First-principles data

## BiAu₃ (Pmmn, orthorhombic), (100) slab, 11.6 Å film
revPBE results
computed bandgap energy: 0.0 eV

## monoclinic gallia, (100) slab, 6.1 Å film
DFT-PBE results
computed bandgap energy: 2.1 eV
expt.: bulk Ga2O3 (β, C2/m): optical gap = 4.7 eV (single crystal, (100) face, UV transmission)